| Crystal | Symmetry | Case | Theory | Remark | Result |
|---|---|---|---|---|---|
| TaW3C2N2 | Cm | +1.6% uniaxial strain along [001] | SCAN | - | near-Fermi-level density of states (DOS, window half-width ≈ 0.2 eV) 0.214 states/eV per atom |
| Zr$_{5}$Cu$_{3}$ | P4/mmm, #123 | +1% biaxial strain parallel to (001) | PBEsol | - | near-Fermi-level density of states (DOS, window half-width ≈ 0.2 eV) 0.837 states/eV per atom; E$_{strain}$ 1.480 meV/atom; mean in-plane stress σ$_{∥}$ (positive = tensile) 1.169 GPa |
| Sn$_{2}$HfS$_{6}$ | - | 2D sheet | r²SCAN | without LO-TO splitting | top zone-centre optical mode 349 cm-1 |
| Sc$_{6}$PBi$_{5}$ | C2/m, #12 | - | PBEsol | - | ΔE$_{f}$ -0.84 eV/atom |